{"formula": "La6 O5 Se9 Ti3", "sg": "C2/m, No. 12", "xc": "r²SCAN", "nearest neighbours (Ti–O) [Å]": 1.78, "nearest neighbours (La–O) [Å]": 2.40, "nearest neighbours (Ti–Se) [Å]": 2.62, "nearest neighbours (La–Se) [Å]": 2.97}
{"formula": "LuPtIn", "sg": "P-62m", "xc": "r²SCAN", "nearest neighbours (Pt–In) [Å]": 2.74, "nearest neighbours (Lu–Pt) [Å]": 2.97}
{"formula": "C15H12N4O2", "sg": "P-1, No. 2", "xc": "r2SCAN+rVV10", "nearest neighbours (C–H) [Å]": 1.08, "nearest neighbours (O–N) [Å]": 1.24, "nearest neighbours (C–N) [Å]": 1.33, "nearest neighbours (C–C) [Å]": 1.38}
{"formula": "B2 Ce1 Ni1 Ru2", "sg": "Cmmm, No. 65", "xc": "r²SCAN", "nearest neighbours (Ni–B) [Å]": 2.08, "nearest neighbours (Ru–B) [Å]": 2.20, "nearest neighbours (Ce–B) [Å]": 3.02}
{"formula": "Ir3 Mn1 Zr2", "sg": "R-3m, No. 166", "xc": "r²SCAN", "nearest neighbours (Mn–Ir) [Å]": 2.53, "nearest neighbours (Zr–Ir) [Å]": 2.92}
{"formula": "La3Ag9Zn2", "sg": "Immm", "xc": "r²SCAN", "nearest neighbours (Ag–Zn) [Å]": 2.68, "nearest neighbours (Ag–Ag) [Å]": 2.71, "nearest neighbours (La–Ag) [Å]": 3.19}
{"formula": "Cu1 Ni14 Pt1", "sg": "Amm2, No. 38", "xc": "r²SCAN", "nearest neighbours (Ni–Ni) [Å]": 2.44, "nearest neighbours (Pt–Cu) [Å]": 2.49}
{"formula": "LiAgZnF6", "sg": "P42nm", "xc": "r²SCAN", "nearest neighbours (Zn–F) [Å]": 2.01, "nearest neighbours (Li–F) [Å]": 2.03, "nearest neighbours (Ag–F) [Å]": 2.07}
{"formula": "Ag3 Ge1 Rb1 S4", "sg": "P2_1/m, No. 11", "xc": "r2SCAN+rVV10", "nearest neighbours (Ge–S) [Å]": 2.18, "nearest neighbours (Ag–S) [Å]": 2.38, "nearest neighbours (Rb–S) [Å]": 3.34}
{"formula": "Fr2 Nb1 O4 Tl1", "sg": "I-4, No. 82", "xc": "r²SCAN", "nearest neighbours (Nb–O) [Å]": 1.86, "nearest neighbours (Tl–O) [Å]": 2.66, "nearest neighbours (Fr–O) [Å]": 3.01}
{"formula": "Au1 In1 Zr6", "sg": "Pm-3, No. 200", "xc": "r²SCAN", "nearest neighbours (Zr–Zr) [Å]": 2.73, "nearest neighbours (Zr–Au) [Å]": 3.10, "nearest neighbours (Zr–In) [Å]": 3.12}
{"formula": "Ga1 I4 K1", "sg": "P2_1/c, No. 14", "xc": "r2SCAN+rVV10", "nearest neighbours (Ga–I) [Å]": 2.56, "nearest neighbours (K–I) [Å]": 3.51}
{"formula": "Ti4PN2", "sg": "Cmcm", "xc": "r²SCAN", "nearest neighbours (Ti–N) [Å]": 2.03, "nearest neighbours (Ti–P) [Å]": 2.42}
{"formula": "B1 Fe3 Pa1", "sg": "Pm-3m, No. 221", "xc": "r²SCAN", "nearest neighbours (Fe–B) [Å]": 1.98, "nearest neighbours (Pa–Fe) [Å]": 2.79}
{"formula": "Ge3 Ir1 Y4", "sg": "Pmm2, No. 25", "xc": "r²SCAN", "nearest neighbours (Ir–Ge) [Å]": 2.63, "nearest neighbours (Ge–Ge) [Å]": 2.65, "nearest neighbours (Y–Ir) [Å]": 2.95, "nearest neighbours (Y–Ge) [Å]": 2.96}
{"formula": "Co3 Fr2 S4", "sg": "Ibam, No. 72", "xc": "r2SCAN+rVV10", "nearest neighbours (Co–S) [Å]": 2.29, "nearest neighbours (Fr–S) [Å]": 3.58}
{"formula": "LiCe4S5", "sg": "I4/m", "xc": "r²SCAN", "nearest neighbours (Li–S) [Å]": 2.81, "nearest neighbours (Ce–S) [Å]": 2.87}
{"formula": "Pd1 Rh4 Ru2", "sg": "R-3m, No. 166", "xc": "r²SCAN", "nearest neighbours (Ru–Rh) [Å]": 2.63, "nearest neighbours (Pd–Pd) [Å]": 2.69}
{"formula": "AgFe2GaTe4", "sg": "I-42m", "xc": "r2SCAN+rVV10", "nearest neighbours (Fe–Te) [Å]": 2.62, "nearest neighbours (Ga–Te) [Å]": 2.63, "nearest neighbours (Ag–Te) [Å]": 2.75}
{"formula": "Al1 Au1 Mg2 Se4", "sg": "I-42m, No. 121", "xc": "r2SCAN+rVV10", "nearest neighbours (Al–Se) [Å]": 2.39, "nearest neighbours (Mg–Se) [Å]": 2.56, "nearest neighbours (Au–Se) [Å]": 2.63}
{"formula": "C1 Pt2 Ta4", "sg": "Fd-3m, No. 227", "xc": "r²SCAN", "nearest neighbours (Ta–C) [Å]": 2.22, "nearest neighbours (Ta–Pt) [Å]": 2.61}
{"formula": "La2Pt2Ge", "sg": "Immm", "xc": "r²SCAN", "nearest neighbours (Pt–Ge) [Å]": 2.73, "nearest neighbours (Pt–Pt) [Å]": 2.73, "nearest neighbours (La–Pt) [Å]": 3.01}
{"formula": "Hf6FeAs2", "sg": "P-62m", "xc": "r²SCAN", "nearest neighbours (Hf–Fe) [Å]": 2.55, "nearest neighbours (Hf–As) [Å]": 2.85}
{"formula": "Ta2V3Ru", "sg": "R-3m", "xc": "r²SCAN", "nearest neighbours (V–Ru) [Å]": 2.51, "nearest neighbours (Ta–V) [Å]": 2.93}